First-principles data

At the PBEsol level, a neutral interstitial hydrogen atom in Sc2Se (space group P-3m1, No. 164) (27-site supercell, all Δμ = 0 relative to the elemental phases) shows an E_form of -1.3 eV.
According to r²SCAN+SOC, a NiAs-type scandium monotelluride(11-20) slab (6.1 Å thick layer) has an electron work function of 3.3 eV.